Crystal; Case; Method; Remark; Result
α-cristobalite SiO2(101) with 4.9 single silanols per nm²; "reaction O-H* + Si2Cl6 → O-Si(SiCl3)Cl2* + HCl (first ligand exchange; SiCl3 = trichlorosilyl), 1.63 nm² cell"; ωB97M-V//r2SCAN+rVV10; r2SCAN+rVV10 missed its lab check on barriers; "energy barrier measured from the adsorbed state 0.80 eV; relative energy of the transition state (zero = separated reactants) 0.14 eV; reverse activation energy from the adsorbed products 0.97 eV; overall energy barrier including desorption (largest rise from any state to a later one) 0.80 eV"
one added water molecule (whole or as two hydroxyls) in amorphous In-Ga-Zn oxide (In:Ga:Zn = 2:3:1); at a site beside a void where it rests at charge 0 as two hydroxyls, with O bonded to Ga at 1.92 Å, In at 2.26 Å, and O bonded to Ga at 1.85 Å, In at 2.28 Å, Fermi level at the conduction band minimum, against water vapour; DFT-HSE06; "a learned potential made the glass; not checked against measurements, and a related check on crystals missed; without dispersion; one site in one model"; E_f (q = 0) -1.03 eV